Calculated properties

| crystal | space group | system | functional | surface energy σ [J m⁻²] |
|---|---|---|---|---|
| Sc3Pd2Hg3 | P-62m | (10-10) surface | r2SCAN | 1.2 |